DFT results

- CaIn₂Pt (Cmcm, orthorhombic): DFT-r2SCAN hyperbolic window width ΔE 0.00 eV, chroma in the L*a*b* color space 6, lightness L* 76, redness (a*) 5, yellowness (b*) -3, minimum plasma frequency over polarization directions 3.92 eV
- Nb₃S₄ (P6₃/m, hexagonal): r2SCAN+rVV10 hyperbolic window width ΔE 0.00 eV, chroma in the L*a*b* color space 3, lightness L* 71, redness (a*) -3, yellowness (b*) 0.00, minimum plasma frequency over polarization directions 0.89 eV